First-principles data

DD-RSH-CAM gives a Ge-on-Mo substitution (GeMo) in alpha-molybdenum ditelluride (remark: a charge may not be stable) a transition level above valence band (-1/-2) of 1.05 eV and a transition level below conduction band (-1/-2) of 0.09 eV.

r2SCAN meta-GGA gives the Si–vacancy complex (SiB–VB) in cubic boron arsenide in F-43m (ground-state structure at each charge state q) (remark: the spin is unsure; not checked against measurements) a transition level above valence band (0/-1) of 0.54 eV, a pressure coefficient of the transition level's height above the valence band (0/-1) of -2 meV/GPa and a pressure coefficient of the transition level's depth below the conduction band (0/-1) of -5 meV/GPa.

PBEsol on r²SCAN geometries gives an additional tungsten atom in the amorphous LaAlO3 matrix (averaged over the lowest-energy site in each cell) (remark: not checked against measurements; a learned potential made the glass) a transition level above valence band (+6/+4) of 1.77 eV, a transition level above valence band (+4/+3) of 2.25 eV, a transition level above valence band (+3/+2) of 2.69 eV and a transition level above valence band (+2/0) of 2.75 eV.

DD-RSH-CAM predicts that a K-on-Li substitution (KLi) in trigonal lithium niobate (remark: a less sure level; the carriers may be the host's own; a charge may not be stable) has a transition level above valence band (+4/0) of 2.09 eV and a transition level below conduction band (+4/0) of 4.10 eV.

r²SCAN+rVV10 with spin–orbit coupling predicts that Fe on W's site beside O on Se's site in free-standing monolayer 2H-WSe2 (remark: such values missed their lab check) has a transition level above valence band (-1/-2) of 1.79 eV, a transition level below conduction band (-1/-2) of -0.38 eV and a transition level relative to the vacuum level (-1/-2) of -3.30 eV.

r²SCAN+rVV10 with HSE06 band edges + a hydrogenic model with r²SCAN's band mass gives P on Te's site in rhombohedral Bi2Te3 in R-3m (on the 6c site with 3 Bi + 2 Te neighbours at a mean 3.36 Å) (remark: spin-orbit coupling matters here, and is left out; not converged with the cell's size; this method missed its lab check) a transition level above valence band (0/-1) of 0.00 eV and a transition level below conduction band (0/-1) of 0.84 eV.

HSE06 hybrid DFT gives the vacancy–F complex (V_{Si}–F_{i}) in 4H-silicon carbide (Si_k site, net magnetic moment 2 μB when the charge is -1 and 1 μB when it is -2) (remark: the spin is unsure) a transition level above valence band (-1/-2) of 2.48 eV and a transition level below conduction band (-1/-2) of 0.66 eV.

r2SCAN meta-GGA predicts that an isolated Ti atom dissolved interstitially in an amorphous Si-rich SiN:H dielectric (H atomic fraction 13%) (averaged over the lowest-energy site in each cell) (remark: not checked against measurements; the glass is a bond-switching model; the guest binds to a flaw of the glass in some cells; inside a band) has a transition level above valence band (+3/+2) of -0.74 eV.

r2SCAN meta-GGA gives the Al–Si complex (AlSi–SiHf) in hafnon (hafnium silicate) (ground-state structure at each charge state q) (remark: not checked against measurements) a transition level above valence band (-1/-2) of 4.70 eV, a pressure coefficient of the transition level's height above the valence band (-1/-2) of 72 meV/GPa and a pressure coefficient of the transition level's depth below the conduction band (-1/-2) of -48 meV/GPa.

DD-r²SCAN gives a N-on-O substitution (NO) in periclase (magnesium oxide) (net magnetization 1 μB (q = 0), 0 μB (q = -1)) a transition level above valence band (0/-1) of 3.68 eV and a transition level below conduction band (0/-1) of 4.94 eV.

HSE06 hybrid DFT gives a Mn interstitial (Mn_{i}) in tetragonal BTO in P4mm (remark: the perfect host is probably unstable at 0 K; a lower state may be missing; less sure for a partly filled d or f shell; the host's gap is unsure; this method missed its lab check) a transition level above valence band (+3/+2) of 2.78 eV and a transition level below conduction band (+3/+2) of 0.57 eV.

DD-r²SCAN gives the Hf–Sc complex (HfAl–ScAl) in wurtzite aluminum nitride in P63mc (ground-state structure at each charge state q) (remark: its two charges lie on unlike sites or axes; not checked against measurements) a transition level above valence band (+1/0) of 4.93 eV, a pressure coefficient of the transition level's height above the valence band (+1/0) of 12 meV/GPa and a pressure coefficient of the transition level's depth below the conduction band (+1/0) of 32 meV/GPa.

HSE06 hybrid DFT predicts that a Si-on-Se substitution (SiSe) in triclinic Ge4 S1 Se3 in P-1 (ordered alloy, Wyckoff position 2i, coordinated by 3 Ge at an average distance of 2.57 Å) (remark: a charge may not be stable) has a transition level above valence band (+4/+2) of 0.13 eV, a transition level below conduction band (+4/+2) of 1.33 eV, a transition level above valence band (0/-1) of 0.58 eV, a transition level below conduction band (0/-1) of 0.88 eV, a transition level above valence band (-1/-2) of 0.60 eV and a transition level below conduction band (-1/-2) of 0.87 eV.

dielectric-dependent range-separated hybrid r²SCAN gives free-standing Janus WSSe ML (2H) containing Ti at one W site (remark: such values missed their lab check) a transition level above valence band (0/-1) of 1.14 eV, a transition level below conduction band (0/-1) of 1.63 eV, a transition level relative to the vacuum level (0/-1) of -4.98 eV, a transition level above valence band (-1/-2) of 2.10 eV, a transition level below conduction band (-1/-2) of 0.66 eV and a transition level relative to the vacuum level (-1/-2) of -4.01 eV.

DD-r²SCAN gives a Pb-on-Zn substitution (PbZn) in zincite (zinc oxide) (ground-state structure at each charge state q) (remark: not checked against measurements) a transition level above valence band (+2/+1) of 1.44 eV, a pressure coefficient of the transition level's height above the valence band (+2/+1) of -7 meV/GPa and a pressure coefficient of the transition level's depth below the conduction band (+2/+1) of 22 meV/GPa.

r2SCAN meta-GGA gives an extra Ag atom in fluorosilicate glass (SiOF) with 7% F (mean over cells' lowest sites) (remark: not checked against measurements; the glass is a bond-switching model) a transition level above valence band (+1/0) of 4.19 eV and a transition level above valence band (0/-1) of 5.33 eV.

rev-vdW-DF2 predicts that OH on As's site in free-standing monolayer arsenene (buckled honeycomb) (remark: such values missed their lab check) has a transition level above valence band (+1/0) of -0.42 eV, a transition level below conduction band (+1/0) of 1.98 eV, a transition level relative to the vacuum level (+1/0) of -5.91 eV, a transition level above valence band (0/-1) of 1.46 eV, a transition level below conduction band (0/-1) of 0.11 eV and a transition level relative to the vacuum level (0/-1) of -4.04 eV.

HSE06 hybrid DFT predicts that a Cu-on-Y substitution (CuY) in C-type yttria (6-fold O-coordinated Y site, mean distance 2.28 Å, total magnetic moment 1 μB for q = +1 and 2 μB for q = 0, metastable configuration for q = 0) has a transition level above valence band (+1/0) of 1.04 eV and a transition level below conduction band (+1/0) of 4.61 eV.

HSE06 + a hydrogenic model with r²SCAN's band mass gives a Li interstitial (Li_{i}) in orthorhombic Mg1 O2 Zn1 in Pmc21 (atomically ordered alloy) (remark: a lower state may be missing; the host's gap may be too narrow; this method missed its lab check) a transition level above valence band (+1/0) of 3.78 eV and a transition level below conduction band (+1/0) of 0.08 eV.

r2SCAN meta-GGA predicts that O_i defect in amorphous Ga-Zn oxide, cation ratio Ga:Zn = 1:1 (site stable as a peroxide at charge 0, O coordinated by Ga (1.98 Å) and Zn (2.15 Å), its partner O by Ga (1.92 Å), Zn (1.98 Å) and Zn (2.15 Å)) (remark: a learned potential made the glass; not checked against measurements, and a related check on crystals missed; a single hole may be bound too weakly; one site in one model) has a transition level above valence band (-1/-2) of 0.55 eV.

HSE06 + a hydrogenic model with r²SCAN's band mass predicts that an Ag-on-Sb substitution (AgSb) in tellurantimony (antimony(III) telluride) (remark: an unsure finite-size correction; spin-orbit coupling matters here, and is left out; less sure for a partly filled d or f shell; this method missed its lab check) has a transition level above valence band (0/-1) of 0.00 eV, a transition level below conduction band (0/-1) of 0.47 eV, a transition level above valence band (-1/-2) of 0.00 eV and a transition level below conduction band (-1/-2) of 0.47 eV.

r2SCAN meta-GGA predicts that the Si–H complex (Si_{Al}–H_{i}) in alpha-aluminum oxide in R-3c (net magnetization 0 μB (q = +2), 1 μB (q = +1)) (remark: it has rearranged away from the named sites; one charge is never the lowest (negative U); the pair isn't bound at some charges; this method missed its lab check) has a transition level above valence band (+2/+1) of 4.84 eV and a transition level below conduction band (+2/+1) of 2.31 eV.

dielectric-dependent range-separated hybrid r²SCAN gives intralayer interstitial Ru in free-standing monolayer MoS2 (2H phase) (remark: the same atoms are lower as another defect; such values missed their lab check) a transition level above valence band (+1/0) of 0.74 eV, a transition level below conduction band (+1/0) of 2.01 eV, a transition level relative to the vacuum level (+1/0) of -5.92 eV, a transition level above valence band (0/-1) of 2.96 eV, a transition level below conduction band (0/-1) of -0.21 eV and a transition level relative to the vacuum level (0/-1) of -3.70 eV.

DD-PBE0 on r²SCAN geometries predicts that an extra Rh atom in amorphous Na2Si2O5 (mean over cells' lowest sites) (remark: not checked against measurements; a learned potential made the glass) has a transition level above valence band (+3/+2) of 1.92 eV, a transition level above valence band (+2/+1) of 4.21 eV and a transition level above valence band (+1/-1) of 5.69 eV.